Simulation summary

At the HSE level, MnV3P2 (I4mm) shows a N(E) within ~0.2 eV of E_F of 0.277 states/eV per atom, a spin polarisation in the vicinity of the Fermi level of 6.20 % and a maximum spin magnetic moment on a single atom of 3.994 Bohr magnetons. At the GGA-PBEsol level, tetragonal Ag3Zn (I4/mmm) shows a N(E) within ~0.2 eV of E_F of 0.272 states/eV per atom, an average Fermi velocity of 13.26 10⁵ m/s, an intraband plasma frequency ω_p (isotropic average) of 9.090 eV, an intraband plasma energy for polarisation parallel to the basal plane of 8.992 eV, a bare c-axis plasma frequency ω_p,c of 9.283 eV and a direction-averaged resistivity scaling figure of merit (ρ_0λ) of 8.174 10⁻¹⁶ Ω m².